DFT results

CCSD(T)//ωB97X-D3(BJ) run on gas-phase reaction e + SiHBr2I → SiBr2I + H⁺ + 2e (remark: not checked against measurements) finished: thermochemical threshold Eth(0 K) = 17.29 eV
r2SCAN-D4//ωB97X-D3(BJ) run on gas-phase dissociative electron attachment e⁻ + ZrCl(NMe2)2 → ZrCl(NMe2) + NMe2⁻ (remark: not checked against measurements; a ground state's spin is unsure) finished: thermochemical threshold Eth(0 K) = 3.42 eV
ωB97M-V//ωB97X-D3(BJ) run on gas-phase dissociative ionization e⁻ + RuMeCl3 → RuCl3⁺ + CH3 + 2 e⁻ (remark: not checked against measurements; a ground state's spin is unsure) finished: thermochemical threshold Eth(0 K) = 11.75 eV
B2GP-PLYP-D3(BJ)//ωB97X-D3(BJ) run on gas-phase dissociative ionization e⁻ + RuEt(CO)2 → RuEt(CO) + CO⁺ + 2 e⁻ (remark: not checked against measurements) finished: thermochemical threshold Eth(0 K) = 15.99 eV
CCSD(T)//ωB97X-D3(BJ) run on electron-impact ion-pair formation from gas-phase LuOF giving LuF⁺ and O⁻ (remark: not checked against measurements) finished: thermochemical threshold Eth(0 K) = 10.75 eV
PBE0-D3(BJ)//ωB97X-D3(BJ) run on gas-phase reaction e + NF2Cl → NF2 + Cl⁺ + 2e (remark: not checked against measurements) finished: thermochemical threshold Eth(0 K) = 14.39 eV
CCSD(T)//ωB97X-D3(BJ) run on the gas-phase dissociative electron attachment e⁻ + iPr-fmd → (CH3)2CHNCH⁻ + NiPr, parent molecule: the neutral radical of the N,N'-diisopropylformamidinato ligand (remark: not checked against measurements) finished: thermochemical threshold Eth(0 K) = 2.97 eV
B2GP-PLYP-D3(BJ)//ωB97X-D3(BJ) run on gas-phase DI process e⁻ + CoH(CO) → 2e⁻ + CoH⁺ + CO (remark: not checked against measurements) finished: thermochemical threshold Eth(0 K) = 9.85 eV